Computed values

silicon (100)-(2×1) with a single hydrogen on each dimer atom, after adsorbing 1.7 HCl per square nanometre, 1.18 nm² slab cell
functional: r²SCAN+rVV10
remark: a rebuilt layer, which a real surface needn't reach; from a provisional projection
H-Si ICOHP (avg.), added H attached to 1 Si: -6.02 eV
mean ICOBI per H–Si bond, added H with 1 Si neighbors: 0.94